Ti2InC MAX phase
functional: MACE-MPA-0 (machine-learned potential)
E_f: -0.71 eV/atom

monoclinic YAgSSe (space group P21, #4)
functional: hybrid DFT (HSE06)
remark: doubtful: it includes the strain energy of another functional's geometry
E_f: -1.49 eV/atom

trigonal MgZn3S2Se2 (space group P3m1, #156)
functional: DFT (PBEsol)
E_f: -0.88 eV/atom

Rb2RuBr6 (space group Fm-3m)
functional: DFT (r2SCAN)
E_f: -1.29 eV/atom

orthorhombic CoAsS (space group Pmn21, #31)
functional: TM
E_f: -0.54 eV/atom

tetragonal ScRhAu2 (space group I4/mmm, #139)
functional: r2SCAN-L
E_f: -0.61 eV/atom

TiMoPt2Al4 (space group Pmmm)
functional: r2SCAN+SOC
E_f: -0.64 eV/atom

Ta2WSi6 (space group C222)
functional: DFT (r2SCAN)
E_f: -0.38 eV/atom